| formula | symmetry | case | method | remark | result |
|---|---|---|---|---|---|
| triclinic Cs2Li3AgCl4I2 | No. 1 | - | DFT (r2SCAN) | - | mean high-frequency relative permittivity 2.737; zero-frequency electronic refractive index (directional average) 1.655 |
| monoclinic HgZn3TeSe3 | No. 6 | - | hybrid DFT (HSE06) | without LO-TO splitting | maximum zone-center phonon frequency (no LO-TO splitting) 213 cm⁻¹ |
| hexagonal Au3Ag2In | No. 187 | strained +0.75% in shear between [11-20] and [0001] | WC | - | DOS within ~0.2 eV of EF 0.280 states/eV per atom; elastic strain energy 0.089 meV atom⁻¹; tangential stress 0.220 GPa |
| orthorhombic In4AlSbP4 | No. 44 | - | DFT-PBEsol | - | empirical Vickers hardness estimate 4.766 GPa; longitudinal sound velocity vl (polycrystalline) 4.754 km s⁻¹; speed of sound (shear waves, polycrystal) 2.596 km s⁻¹; Debye temperature ΘD from the average sound velocity 291.1 K |